Calculated properties

formula & symmetry & theory & surface energy [J/m2] \\
\hline
(100) Ba$_{3}$BiO surface & Pm$\bar{3}$m, no. 221 & DFT-r2SCAN & 0.33 \\
(12$\bar{3}$2) Ag$_{3}$In$_{2}$ surface & P$\bar{3}$m1, no. 164 & DFT-r2SCAN & 0.44 \\